{"formula": "Σ9 (110) twist grain boundary in bcc Ta", "xc": "r2SCAN", "remark": "may include another fault beside the boundary", "closest Ta-Ta approach [Å]": 2.80}